bare Cu(111), butylsilane adsorbed, 0.88 nm² cell, gas at 10 Pa; transition-state theory on rev-vdW-DF2//r²SCAN+rVV10 (remark: this method missed its lab check on desorption); log10 of the equilibrium site occupancy (fraction of sites) by the intact molecule at 250 °C, neglecting reactions -8.5
clean (110) facet of W, bis(tert-butylimido)bis(dimethylamido)molybdenum adsorbed on a full inhibitor layer of acetic acid (bound by AcOH → C2H3O2* + ½ H2; 7.4 per nm²), less one molecule per cell,, at a gas pressure of 10 Pa, in a 1.48 nm² simulation cell; transition-state theory on rev-vdW-DF2//r²SCAN+rVV10 (remark: not checked against measurements; with estimated vibrations); log10 of the equilibrium site occupancy (fraction of sites) by the intact molecule at 250 °C, neglecting reactions -11.8